IrO$_{6}$SnSr (space group P-31c, trigonal) | r2SCAN+SOC | magnetic anisotropy constant K 9.89 MJ/m³ | E$_{MAE}$ 8.1 meV per magnetic atom
Hf2Fe3Ir (space group R-3m) | r2SCAN+SOC | magnetic anisotropy constant K -0.78 MJ/m³ | E$_{MAE}$ -0.15 meV per magnetic atom
Mn$_{3}$MoPd$_{12}$ (space group P4/mmm, tetragonal) | r2SCAN+SOC | magnetic anisotropy constant K 0.33 MJ/m³ | E$_{MAE}$ 0.17 meV per magnetic atom | anisotropy field 1.2 T | magnetic hardness parameter 0.90 | upper bound on (BH)_max 102 kJ/m³
Cr3Fe (space group Cmmm) | r2SCAN+SOC | magnetic anisotropy constant K 0.087 MJ/m³ | E$_{MAE}$ 0.0070 meV per magnetic atom
B$_{3}$FeNb (space group Cmcm, orthorhombic) | r2SCAN+SOC | magnetic anisotropy constant K 0.0048 MJ/m³ | E$_{MAE}$ 0.0013 meV per magnetic atom
Ni$_{4}$PtV (space group P2$_{1}$/m, monoclinic) | r2SCAN+SOC | magnetic anisotropy constant K 1.68 MJ/m³ | E$_{MAE}$ 0.37 meV per magnetic atom | anisotropy field 18 T | magnetic hardness parameter 6.34 | upper bound on (BH)_max 10 kJ/m³
VRuRhGe (space group I-4m2) | r2SCAN+SOC | magnetic anisotropy constant K 0.11 MJ/m³ | E$_{MAE}$ 0.076 meV per magnetic atom
Co$_{6}$NiPt$_{12}$ (space group R-3, rhombohedral) | r2SCAN+SOC | magnetic anisotropy constant K -1.77 MJ/m³ | E$_{MAE}$ -0.42 meV per magnetic atom